Computed values

Calculations on MgHgS2 (space group Cm) (+2% biaxial strain in the (001) plane) with HSE06 hybrid DFT yield a longest distance from Hg to its first shell of neighbours of 2.583 Å and a strain normal to the (001) plane of -2.552 %.